- Al4BGaP6 in Cm, No. 8: DFT-PBEsol atomic volume 19 Å3/atom
- MoNb3TaW3 in R3m, No. 160, neutral Nb-on-W antisite defect (Nb_W) (next to 1 Mo, 4 Nb, 3 Ta and 6 W), 32-atom cell, from the pure elements: DFT-r2SCAN defect formation energy 0.1 eV